Compound, System, Theory, Remark, Result
(001)-oriented monoclinic ZrO2 after surface hydroxylation (7.5 × 10¹⁴ OH/cm² in bridging sites), "N atom (in C6H16HfN2; bonded to 2 C and Hf) of the adsorbed product of the step O-H* + O-Hf(NEtMe)3* → (O)2Hf(NEtMe)2* + HNEtMe (earlier: Hf(NEtMe)4 binds at O-H and loses NEtMe as HNEtMe), coverage = 0.93/nm2", r2SCAN ΔSCF on r2SCAN+rVV10 geometries, "its lab check passed, but had no case like this; the product may have lower forms", BE(N 1s) relative to E_vac of the surface prior to adsorption (single-line experimental calibration) 402.57 eV
"aminated monoclinic HfO2(001) (bridging NH2: 3.8 nm⁻², bridging OH: 3.8 nm⁻²)", "surface N atom (bonded to 2 H, and to C of the adsorbate; donating an H bond to O; 1.7 Å above the adsorbate-free surface's top heavy atom) beside reacted CoCp(CO)2 (turned into C7H7CoNO2 (with NH2 from the slab, on Hf)), coverage = 0.95/nm2", PBEsol ΔSCF on r2SCAN+rVV10 geometries, "its lab check passed, but had no case like this; the surface is metastable, as it has a lower form; other products may be lower; less sure, as electrons probably drifted into a level that the hole pulls down", BE(N 1s) relative to E_vac of the surface prior to adsorption (single-line experimental calibration) 404.31 eV
bare Ir(111), "N atom (in C4H12N2Si; bonded to 2 C and Si) of reacted SiH2(NMe2)2 (split into C4H12N2Si (on Ir) and 2 × H (on Ir)), coverage 0.98 per nm²", PBEsol ΔSCF on r2SCAN+rVV10 geometries, "its lab check passed, but had no case like this; other products may be lower", "N 1s binding energy (referenced to the Fermi level, calibrated to one measured line) 398.31 eV"
"Si(100)-(2×1):H,OH with one of each on every dimer and all OH along the same edge of the row", "N atom (in C3HCoNO4; bonded to H, O and Co, and to Si of the surface) of reacted Co(CO)3(NO) (turned into C3HCoNO4 (with H from the slab, on Si)), coverage = 0.85/nm2", HSE06 ΔSCF on r2SCAN+rVV10 geometries, "its lab check passed, but had no case like this; the surface is metastable, as it has a lower form; other products may be lower; less sure, as electrons probably drifted into a level that the hole pulls down", BE(N 1s) relative to E_vac of the surface prior to adsorption (single-line experimental calibration) 404.69 eV
metal-insulator-metal stack of amorphous HfO2 and amorphous SiO2 with TiN(001) electrodes (oxygen excess of 1.7 nm⁻²), N atom (bonded to 1 H at 1.02 Å and 5 Ti at 2.13 to 2.29 Å; bonded to the added H; in the electrode's outer plane against the amorphous HfO2) at interstitial H (1.0 Å outside the electrode's outer plane against the amorphous HfO2) in a stack, PBEsol ΔSCF on r2SCAN geometries, "atoms' shifts narrowly missed their lab check; one small model of the interface; the stack has a lower, rebuilt form", "N 1s BE (vs. EF, calibrated to one measured line) 397.47 eV; N 1s XPS chemical shift from the mean line of the electrode interior in the defect-free stack 0.07 eV; N 1s core-level shift in the initial-state approximation, relative to the average for atoms inside the electrode in the absence of the defect -0.35 eV; screening term of ΔBE(N 1s) vs. avg. BE inside the electrode without the defect 0.42 eV"
hydroxyl-covered (0001) face of alpha-Al2O3 bearing 15.3 bridged OH groups per square nanometre, "N atom (in a molecule with no bond to the surface; bonded to 2 C and Si; accepting an H bond from O; one of 2 alike) of intact adsorbed SiMe2(NMe2)2, coverage = 0.73/nm2", PBEsol ΔSCF on r2SCAN+rVV10 geometries, "its lab check passed, but had no case like this", BE(N 1s) relative to E_vac of the surface prior to adsorption (single-line experimental calibration) 403.34 eV
Mo(110)/m-HfO2(010)/Mo(110) MIM stack, added N atom (bonded to 3 Mo at 2.08 to 2.26 Å and 2 Hf at 2.20 to 2.24 Å; 1.4 Å outside the electrode's outer plane) at N on O's site (1.4 Å outside the electrode's outer plane) in a stack, LAK ΔSCF on r2SCAN geometries, atoms' shifts narrowly missed their lab check; one small model of the interface; the oxide's binding energies are probably too high, "N 1s BE (vs. EF, calibrated to one measured line) 396.69 eV"
bare AlN(10-10), "N atom (in C2H6N; bonded to H and 2 C, and to Al of the surface) of reacted Sn(NMe2)4 (split into C4H12N2Sn (on Al and N), C2H6N (on Al and N) and C2H6N (on Al)), coverage 0.59 per nm²", HSE06 ΔSCF on r2SCAN+rVV10 geometries, "its lab check passed, but had no case like this; other products may be lower", BE(N 1s) relative to E_vac of the surface prior to adsorption (single-line experimental calibration) 405.36 eV; N 1s chemical shift referenced to the substrate's own N 1s line 4.24 eV
pristine Cu2O(111), "N atom (bonded to 2 C, and to Cu of the surface) of intact adsorbed pyridine, coverage = 0.81/nm2", HSE06 ΔSCF on r2SCAN+rVV10 geometries, "its lab check passed, but had no case like this; another termination may be more stable; the surface is metastable, as it has a lower form; includes a rearrangement of the slab; less sure, as electrons probably drifted into a level that the hole pulls down", BE(N 1s) relative to E_vac of the surface prior to adsorption (single-line experimental calibration) 405.58 eV
"amorphous Si2N2O surface bearing 1.7 NH2, 3.4 OH and 3.4 NH nm⁻²", "surface N atom (bonded to 2 H and Si, and to Zr of the adsorbate; level with the adsorbate-free surface's top heavy atom; one of 2 alike) beside intact adsorbed ZrCl4, coverage = 0.85/nm2", r2SCAN ΔSCF on r2SCAN+rVV10 geometries, "its lab check passed, but had no case like this; one small patch, and a learned potential made the glass; the surface is metastable, as it has a lower form", BE(N 1s) relative to E_vac of the surface prior to adsorption (single-line experimental calibration) 404.35 eV; N 1s chemical shift referenced to the substrate's own N 1s line 2.15 eV; N 1s initial-state shift vs. the substrate line 1.41 eV; screening component of the substrate-referenced nitrogen 1s binding-energy shift 0.74 eV
hydroxyl-covered hexagonal La2O3(0001) bearing 10.0 OH groups per square nanometer, "N atom (in C7H11NZr; bonded to 2 C and Zr; accepting an H bond from O) of the adsorbed product of the step O-H* + O-Zr(C5H5)(NMe2)2* → (O)2Zr(C5H5)(NMe2)* + HNMe2 (earlier: ZrCp(NMe2)3 binds at O-H and loses NMe2 as HNMe2), coverage = 0.83/nm2", r2SCAN ΔSCF on r2SCAN+rVV10 geometries, "its lab check passed, but had no case like this; one of several forms of this termination; the surface is metastable, as it has a lower form; the product may have lower forms; a little less sure, as it converged slowly", BE(N 1s) relative to E_vac of the surface prior to adsorption (single-line experimental calibration) 400.96 eV
bare β-Si3N4(10-10), "surface N atom (bonded to 2 Si, and to B of the adsorbate; level with the adsorbate-free surface's top heavy atom) beside reacted BCl3 (split into BCl2 (on N) and Cl (on Si)), coverage 0.76 per nm²", r2SCAN ΔSCF on r2SCAN+rVV10 geometries, "its lab check passed, but had no case like this; other products may be lower", BE(N 1s) relative to E_vac of the surface prior to adsorption (single-line experimental calibration) 403.62 eV; N 1s chemical shift referenced to the substrate's own N 1s line 0.10 eV; N 1s initial-state shift vs. the substrate line -0.04 eV; screening component of the substrate-referenced nitrogen 1s binding-energy shift 0.14 eV
bare Rh(111) slab, "N atom (in NH; bonded to H, and to 3 Rh of the surface) of the adsorbed product of the step NH2* → NH* + H* (earlier: NH2 is adsorbed alone), coverage = 1.01/nm2", RPBE ΔSCF on r2SCAN+rVV10 geometries, the product may have lower forms, "N 1s binding energy (referenced to the Fermi level, calibrated to one measured line) 397.69 eV"
bare TiN(100), "surface N atom (bonded to 5 Ti, and to Ti of the adsorbate; level with the adsorbate-free surface's top heavy atom) beside the adsorbed product of the step Ti(OiPr)4 → Ti(OiPr)3* + OiPr*, coverage 0.86 per nm²", PBEsol ΔSCF on r2SCAN+rVV10 geometries, "its lab check passed, but had no case like this; not fully relaxed in its magnetic state; the product may have lower forms; the hole is probably overscreened in this small cell", "N 1s binding energy (referenced to the Fermi level, calibrated to one measured line) 397.72 eV; N 1s chemical shift referenced to the substrate's own N 1s line 0.28 eV"
amorphous InGaZnO4 surface with OH at an areal density of 6.9 nm⁻², "N atom (bonded to 2 C and Hf, and to Ga of the surface) of intact adsorbed Hf(NEtMe)4, coverage = 0.43/nm2", PBEsol ΔSCF on r2SCAN+rVV10 geometries, "its lab check passed, but had no case like this; one small patch, and a learned potential made the glass; the surface is metastable, as it has a lower form; at best metastable, as a reacted form is lower", BE(N 1s) relative to E_vac of the surface prior to adsorption (single-line experimental calibration) 403.40 eV
bare Cu(111) slab, "N atom (in H3N2; bonded to H and N, and to 2 Cu of the surface) of the adsorbed product of the step N2H4 → NHNH2* + H* (N2H4 dissociates at a bond to H), coverage = 1.14/nm2", r2SCAN ΔSCF on r2SCAN+rVV10 geometries, the product may have lower forms, "N 1s binding energy (referenced to the Fermi level, calibrated to one measured line) 398.59 eV"